With r²SCAN, we obtain for intermetallic MnPt2 (I4/mmm, #139) a formation enthalpy of -0.55 eV/atom. With r2SCAN+U, we obtain for Cu2CoScO5 (copper cobalt scandium oxide) (P21, #4) a maximum on-site magnetic moment of 2.59 Bohr magnetons, a μ_0M_s of 0.00 T and an energy of the lowest non-ferromagnetic order relative to the ferromagnetic state of -16 meV per magnetic atom. Calculations on Sr2Cu3Co2N3 (strontium copper cobalt nitride) (Pmmm, #47) with r²SCAN yield a calculated density of 5.51 g/cm^3, an E_compound − E_competing phases of 134 meV per atom, an energy of cohesion of 4.15 eV/atom and a N(EF) of 0.31 per eV per atom. With r²SCAN, we obtain for LuYCo2C2 (lutetium yttrium cobalt carbide) (P42/mcm, #132) a modulus of elasticity in shear of 70 GPa and a tensile modulus of 180 GPa. With r²SCAN, we obtain for CaMoN3 (calcium molybdenum nitride) (C2/m, #12) a net spin moment of 0.00 Bohr magnetons per atom. Calculations on As4F9In3 (R-3m, #166) (start: HSE06) with GW (G0W0 from HSE06) yield a computed energy gap of 2.34 eV. With r²SCAN, we obtain for Co8Ge (I4/mmm) an atomic volume of 11.2 Å³ per atom. With r²SCAN, we obtain for CoSe2 (Pnma) (remark: the magnetic order is undecided) a net spin moment of 0.05 Bohr magnetons per atom. Calculations on Se2Te (C2, #5) with r2SCAN+D4 yield a formation enthalpy of -0.01 eV/atom. Calculations on LiCoMnO4 (lithium cobalt manganese oxide) (Imma, #74) with r2SCAN+U yield a computed smallest direct gap of 2.31 eV. With r²SCAN, we obtain for Cu2FeAlSe4 (copper iron aluminum selenide) (I-42m, #121) a net spin moment of 0.00 Bohr magnetons per atom. With r²SCAN, we obtain for BaCa2F4HMnP (R3m, #160) a net spin moment of 0.00 Bohr magnetons per atom. Calculations on SnVF4 (tin vanadium fluoride) (Pna21, #33) with r2SCAN+U+rVV10 yield a calculated density of 4.96 g/cm^3 and an E_compound − E_competing phases of 46 meV per atom. With r2SCAN+U, we obtain for Cu3MnO4 (copper manganese oxide) (C2/m, #12) (remark: the magnetic order is undecided) a maximum on-site magnetic moment of 2.71 Bohr magnetons, a μ_0M_s of 0.00 T and an energy of the lowest non-ferromagnetic order relative to the ferromagnetic state of -40 meV per magnetic atom. Calculations on Zn2Sc2O5 (zinc scandium oxide) (Pc, #7) with r²SCAN yield a net spin moment of 0.00 Bohr magnetons per atom. With r2SCAN+U, we obtain for Mo8O21 (C2) an atomic volume of 14.5 Å³ per atom.